RPBE predicts that S on Cu sites at the Σ9 (221)[1$\bar{1}$0] STGB in fcc Cu (sulfur at an areal density of one atom per 0.39 nm² of interface, tensile loading normal to the interface at 0 K, no transverse strain allowed, 80-site bicrystal with a minimum width of 5.1 Å and interfaces 12 Å apart) (remark: not checked against measurements; less sure, as a step didn't converge; the boundary with S gave way in part first, so it may depend much on the loading steps) has a relative difference in ideal tensile strength (segregated minus clean boundary) of -22.5 %.